DFT results

r2SCAN gives the (101) surface of Ba9In4 (I4/m) (16.2 Å film) a calculated band gap of 0.00 eV.